[DFT-r2SCAN] non-crystalline In–Ga–Zn oxide with [In]:[Ga]:[Zn] = 10:1:1, O atom (bonded to 4 In at 2.18 to 2.36 Å), quenched structure 2, no defects (remark: such values missed their lab check; a learned potential made the glass): ¹⁷O quadrupolar coupling constant C_Q = -2.40 MHz, quadrupolar asymmetry parameter ηQ = 0.81